{"formula": "CoGeO3", "sg": "Cmmm", "xc": "r²SCAN+U", "net magnetic moment [μB per atom]": 0.4}